Simulation summary

compound; symmetry; case; functional; remark; result
F/SiO2(0001) (α-quartz, F coverage 9.7 nm⁻²); -; etch step (*O)2SiF2 + HCl(g) → (*O)SiClF2 + *OH (HCl breaking the Si-O back bond), simulation cell of 1.44 nm²; r2SCAN+rVV10; -; "Si-Cl distance at the transition state (a bond that the reaction forms) 2.34 Å; O-H distance at the transition state (a bond that the reaction forms) 1.09 Å; scissile Cl–H bond length in the transition structure 1.71 Å; scissile Si–O bond length in the transition structure 1.77 Å"
cubic Bi3Ba4; I-43d; r2SCAN-optimized geometry; LAK + Boltzmann transport with a constant mean free path; "the same calculation in r2SCAN missed its lab check; without dispersion, so weakly bound layers or chains may lie too far apart"; normal Hall coefficient at 295 K (low field, negative for n-type conduction) 14.8 ×10⁻¹⁰ m³/C
amorphous WO3 with an OH density of 4.1 nm⁻², as a model of native W oxide; -; "reaction [C2H5O]* + MoO2Cl2 → Cl* + [C2H5O]MoO2Cl at a full inhibitor layer of ethanol (bound by EtOH + OH* → C2H5O* + H2O; 3.4 per nm²), at a gas pressure of 10 Pa, in a 1.46 nm² simulation cell"; transition-state theory on rev-vdW-DF2//r2SCAN+rVV10; "not checked against measurements; from a constrained structure, not a true saddle; one patch of a glass that a learned potential made; the products lie above the transition state; with estimated vibrations"; log10 of the surface reaction rate constant relative to the adsorbed state, k in s⁻¹, T = 400 °C -1.5
amorphous InGaZnO4 of low density (5.53 g/cm³); -; "O atom (bonded to 3 In and 1 Zn; 3.80 Å from the defect) at interstitial H (charge +1; as a hydroxyl; nearest metals In at 2.6 Å, In at 2.6 Å, Zn at 2.8 Å, Ga at 3.0 Å and Ga at 3.0 Å)"; r²SCAN; "such values missed their lab check; a learned potential made the glass"; "electric quadrupole coupling constant C_Q of the O-17 nucleus -1.44 MHz; asymmetry parameter of the nuclear quadrupole interaction 0.30"
dissociation step *CH3NH → *CH3 + *NH on the (111) facet of NiSi terminated by both Ni and Si; -; -; r2SCAN+rVV10//rev-vdW-DF2; the same calculation in rev-vdW-DF2 missed its lab check; ETS − EIS, with the adsorbed reactant as initial state 2.11 eV
p-OSG (SiCOH) with 2 CH3 per 3 Si (cell composition Si27C18O45H54); -; one CO2 molecule, at rest in the deepest energy well of a single cell, centered 2.5 Å from the closest atom of the undisturbed matrix, with a closest contact of 2.78 Å between C and H; r2SCAN+rVV10; the glass is a bond-switching model; "maximum guest harmonic frequency in the frozen-host approximation 2410 cm^-1; 2nd highest harmonic frequency of the guest (host atoms fixed) 1350 cm^-1; 3rd highest harmonic normal-mode frequency of the gas species with the glass network fixed 640 cm^-1; 4th highest harmonic normal-mode frequency of the gas species with the glass network fixed 630 cm^-1; 5th highest harmonic normal-mode frequency of the gas species with the glass network fixed 110 cm^-1; 6th highest harmonic normal-mode frequency of the gas species with the glass network fixed 90 cm^-1"
hydroxylated monoclinic HfO2(-111) surface with terminal and bridging OH densities of 2.3 and 2.3 nm⁻², respectively; -; reaction O-H* + TiCl4 → O-TiCl3* + HCl (first ligand exchange), A = 1.31 nm² per surface cell; transition-state theory on r2SCAN+rVV10; "this method missed its lab check on barriers; a lower path may exist"; "log k (base 10, s⁻¹) referenced to the adsorbed state, T = 100 °C 7.7; log k (base 10, s⁻¹) referenced to the adsorbed state, T = 200 °C 8.6; log k (base 10, s⁻¹) referenced to the adsorbed state, T = 300 °C 9.2; log k (base 10, s⁻¹) referenced to the adsorbed state, T = 400 °C 9.6"
clean Cu(111); -; "reaction Hf(NMe2)4 → Hf(NMe2)3* + NMe2* (Hf(NMe2)4 = tetrakis(dimethylamido)hafnium) at a full inhibitor layer of butanethiol (bound by BuSH → C4H9S* + ½ H2; 6.1 per nm²), at a gas pressure of 10 Pa, in a 1.48 nm² simulation cell"; transition-state theory on rev-vdW-DF2//r2SCAN+rVV10; "not checked against measurements; a surface atom is drawn up, over an unknown barrier; from a constrained structure, not a true saddle; its electronic state is in doubt; with estimated vibrations"; log10 of the surface reaction rate constant relative to the adsorbed state, k in s⁻¹, T = 250 °C -27.2
amorphous In-Ga-Zn-O (In:Ga:Zn = 10:1:1); -; "O atom (bonded to 4 In; 3.34 Å from the defect) at interstitial H (charge -1; as H on metal; nearest metals In at 1.8 Å, In at 2.1 Å, In at 2.8 Å, In at 2.8 Å and In at 2.8 Å)"; HSE06 on r2SCAN geometries; "such values missed their lab check; a learned potential made the glass; usually not the lowest form at this charge"; electric quadrupole coupling constant C_Q of the O-17 nucleus 1.01 MHz
amorphous In-Ga oxide (In:Ga = 1:2); -; 48 Ga atoms, defect-free, quenched sample 2; HSE06 on r2SCAN geometries; "such values missed their lab check; a learned potential made the glass"; "avg. ⁷¹Ga QCC magnitude (C_Q, all sites) 17.4 MHz; ⟨abs(C_Q)⟩ of ⁷¹Ga over the 29 sites with 4 Ga–O bonds each 17.6 MHz; ⟨abs(C_Q)⟩ of ⁷¹Ga over the 14 sites with 5 Ga–O bonds each 15.0 MHz; ⟨abs(C_Q)⟩ of ⁷¹Ga over the 5 sites with 6 Ga–O bonds each 22.8 MHz"
adsorbed CH3CH(CH3)NCCH3 on Al/Ni-terminated NiAl(110); -; -; rev-vdW-DF2; -; "q_ads (Bader) -0.60 e; Δφ on adsorption at 0.94 nm² per adsorbate -1.06 eV; largest harmonic frequency of the adsorbed species 3037 cm^-1"
tetragonal Co2YSi2; I4/mmm; r2SCAN-optimized geometry; r2SCAN + spin-orbit coupling; -; "(ρ₀λ)_a, constant mean free path 18.4 ×10⁻¹⁶ Ω m²; ρ₀λ product along c (constant mean free path approximation) 10.9 ×10⁻¹⁶ Ω m²; ratio λ/⟨σ⟩ of mean free path to direction-averaged conductivity (constant λ) 14.9 ×10⁻¹⁶ Ω m²"